First-principles data

NaAlSiS4 in I-4 was studied in vdW-DF2, where its E$_{form}$ equals -1.2 eV per atom.